Br₃Hf₂I (Pmn2₁) was studied in r2SCAN+rVV10, where its density equals 7.45 g/cm³, its energy above competing phases equals 82 meV/atom and its cohesive energy equals 4.38 eV/atom. Within r2SCAN+rVV10, AuBiBr₆ (P4₂/m) is found to have a magnetic moment of 0.00 μB/atom. Within HSE06, Cs2KTiF6 (I4/mmm) is found to have a magnetic moment of 0.10 μB/atom. (C₄H₄N₂)(Br₂) (C2/m) was studied in r2SCAN+D4, where its magnetic moment equals 0.00 μB/atom.